Calculated properties

Q: What does PBE give for the neutral germanium self-interstitial in SnGe2O6 (C2, no. 5) (vs. pure elements, 36 atoms/cell) (remark: doubtful: it includes the strain energy of another functional's geometry)?
A: The E_form is 1.6 eV.

Q: What does SevenNet-0 (machine-learned potential) give for a neutral vacancy on the oxygen sublattice (site 4 of 6) in Hf2ZrNbO8 (Amm2, no. 38) (vs. pure elements, 24 atoms/cell)?
A: The E_form is 5.1 eV.

Q: What does MACE-MPA-0 (machine-learned potential) give for a neutral vacancy on the rhodium sublattice in TaRhCo2 (P4/mmm, no. 123) (vs. pure elements, 32 atoms/cell)?
A: The E_form is 2.7 eV.

Task: estimate the PBEsol result for a neutral vacancy on the nitrogen sublattice (site 3 of 4) in Ge3Si3N8 (C2, no. 5) (vs. pure elements, 28 atoms/cell) (remark: doubtful).
Answer: E_form 4.2 eV

Task: estimate the PBE result for a neutral Ge-on-Si antisite (next to 1 C) in Si3CGe2 (Cm) (30-atom cell, from the pure elements) (remark: doubtful: it includes the strain energy of another functional's geometry).
Answer: E_form 0.4 eV

Q: What does r2SCAN+rVV10 give for a neutral vacancy on the oxygen sublattice (site 2 of 12) in Li4Nb3Mn3Te2O16 (Cm, no. 8) (vs. pure elements, 28 atoms/cell) (remark: not the ground state; doubtful: it includes the strain energy of another functional's geometry)?
A: The E_form is 4.0 eV.

Q: What does r2SCAN give for a neutral vacancy on the indium sublattice in InGa2P3 (I-4m2, no. 119) (vs. pure elements, 30 atoms/cell)?
A: The E_form is 4.2 eV.

Q: What does PET-OMat-S (machine-learned potential) give for a neutral carbon interstitial in fcc Ir (Fm-3m, no. 225) (vs. pure elements, 27 atoms/cell)?
A: The E_form is 2.3 eV.

Q: What does PBE+D3 give for a neutral vacancy on the zinc sublattice (site 1 of 4) in MgZn4Te5 (Cm, no. 8) (vs. pure elements, 30 atoms/cell) (remark: doubtful: it includes the strain energy of another functional's geometry)?
A: The E_form is 1.9 eV.

Q: What does r2SCAN give for a neutral vacancy on the titanium sublattice (site 1 of 2) in SrTiO3 (P63/mmc, no. 194) (vs. pure elements, 30 atoms/cell) (remark: doubtful: it includes the strain energy of another functional's geometry)?
A: The E_form is 15.3 eV.

Task: estimate the AM05 result for a neutral aluminum-on-arsenic antisite defect in wurtzite AlAs (P63mc, no. 186) (Al-rich case, periodic cell with 72 atoms) (remark: doubtful: it includes the strain energy of another functional's geometry).
Answer: E_form 3.0 eV

Task: estimate the SevenNet-l3i5 (machine-learned potential) result for a neutral lithium interstitial in LaYH6O6 (P-6, no. 174) (vs. pure elements, 28 atoms/cell).
Answer: E_form 0.0 eV

Task: estimate the PET-OMat-S (machine-learned potential) result for a neutral vacancy on the nitrogen sublattice (site 9 of 16) in Si2GeN4 (P1, no. 1) (vs. pure elements, 28 atoms/cell).
Answer: E_form 4.0 eV

Q: What does PBEsol give for a neutral vacancy on the nitrogen sublattice (next to 1 Si) in Sn3Si3N8 (P-6, no. 174) (vs. pure elements, 28 atoms/cell) (remark: doubtful: the cell's symmetry or starting geometry may have kept it from a lower structure)?
A: The E_form is 1.5 eV.

Q: What does PBEsol give for a neutral silicon-on-tantalum antisite defect in Ta2NbSi6 (C222, no. 21) (vs. pure elements, 36 atoms/cell)?
A: The E_form is 4.2 eV.

Q: What does AM05 give for a neutral vacancy on the sulfur sublattice (site 2 of 2) in Cd5S2SeTe2 (Cm, no. 8) (vs. pure elements, 30 atoms/cell) (remark: doubtful: it includes the strain energy of another functional's geometry)?
A: The E_form is 2.5 eV.

Task: estimate the PBE+D3(BJ) result for a neutral lithium-on-sulfur antisite defect (site 3 of 3) in LiTi3S6 (P-3m1, no. 164) (vs. pure elements, 40 atoms/cell).
Answer: E_form 3.8 eV

Q: What does PBE+D3(BJ) give for a neutral vacancy on the sulfur sublattice (next to 3 Sn) in SnReS4 (P-6m2, no. 187) (vs. pure elements, 24 atoms/cell)?
A: The E_form is 1.4 eV.

Task: estimate the rev-vdW-DF2 result for a neutral copper interstitial in InTe (P-6m2, no. 187) (Te-rich case, periodic cell with 32 atoms) (remark: doubtful).
Answer: E_form 1.2 eV

Q: What does MACE-MPA-0+D3(BJ) (machine-learned potential) give for a neutral O vacancy (next to 3 Ge) in GeSnO4 (Pmn21) (24-atom cell, from the pure elements)?
A: The E_form is 4.6 eV.

Task: estimate the PBEsol result for a neutral vacancy on the silicon sublattice (site 3 of 5) in Pb2Ge5Si5 (P3m1, no. 156) (vs. pure elements, 36 atoms/cell).
Answer: E_form 2.8 eV

Task: estimate the PBEsol result for a neutral germanium-on-tin antisite defect (site 1 of 3) in Sn3Ge7 (Cm, no. 8) (Sn-rich case, periodic cell with 30 atoms).
Answer: E_form -0.4 eV

Task: estimate the r2SCAN result for a neutral vacancy on the antimony sublattice (6-fold site) in a sheet of Sb2Se3 (Se-rich case, periodic cell with 30 atoms) (remark: doubtful: it includes the strain energy of another functional's geometry).
Answer: E_form 1.9 eV

Q: What does PBE give for a neutral Ti vacancy in HfZrTiN3 (P3m1) (24-atom cell, from the pure elements)?
A: The E_form is 3.0 eV.

Q: What does MACE-MPA-0 (machine-learned potential) give for a neutral vacancy on the tungsten sublattice in WTaN2 (P-6m2, no. 187) (vs. pure elements, 36 atoms/cell)?
A: The E_form is 0.0 eV.

Task: estimate the r2SCAN result for a neutral vacancy on the silver sublattice in AgInSe2 (P4/nmm, no. 129) (vs. pure elements, 32 atoms/cell) (remark: doubtful: it includes the strain energy of another functional's geometry).
Answer: E_form 0.5 eV

Task: estimate the LAK result for a neutral vacancy on the lead sublattice in Pb2AlNbO6 (Pm, no. 6) (vs. pure elements, 30 atoms/cell) (remark: doubtful: it includes the strain energy of another functional's geometry).
Answer: E_form 4.4 eV

Task: estimate the r2SCAN result for a neutral vacancy on the gallium sublattice in GaAlPAs (Pmm2, no. 25) (vs. pure elements, 32 atoms/cell).
Answer: E_form 4.4 eV

Task: estimate the PBE+D3 result for a neutral barium-on-potassium antisite defect (next to 3 Ba, 7 K and 4 Rb) in Rb2K3Ba3 (Pmma, no. 51) (vs. pure elements, 32 atoms/cell) (remark: doubtful: it includes the strain energy of another functional's geometry).
Answer: E_form 0.2 eV

Q: What does PBE give for a neutral silicon-on-germanium antisite defect (site 2 of 4) in GeSi2 (P3m1, no. 156) (Ge-rich case, periodic cell with 48 atoms)?
A: The E_form is -0.1 eV.

Q: What does MACE-MPA-0+D3(BJ) (machine-learned potential) give for a neutral vacancy on the selenium sublattice (site 2 of 2) in In4TeSe2S (P3m1, no. 156) (vs. pure elements, 32 atoms/cell)?
A: The E_form is 2.5 eV.

Q: What does r2SCAN+D3(BJ)-ATM give for a neutral selenium-on-sulfur antisite defect in MoSSe (Pnma, no. 62) (vs. pure elements, 24 atoms/cell) (remark: doubtful: it includes the strain energy of another functional's geometry)?
A: The E_form is 0.5 eV.